β-Si3N4(0001) with 6.0 Si-H and 6.0 NH per nm², recoil ejection of NH from the surface, kick along the outward normal to the group NH as a whole, which has 2 N-Si bonds to the surface and whose N lies 1.22 Å below the highest atom, 1.50 nm² cell at 0 K
functional: r²SCAN
mean length of its N-Si bonds to the surface (before the kick): 1.71 Å
N-H bond length within the group (before the kick): 1.01 Å
sum of Bader charges over the group's atoms prior to recoil: -1.53 e
Bader partial charge on the recoil nitrogen atom before it is kicked: -1.98 e
pre-recoil average Bader net charge of the silicon atoms bonded to it: 3.03 e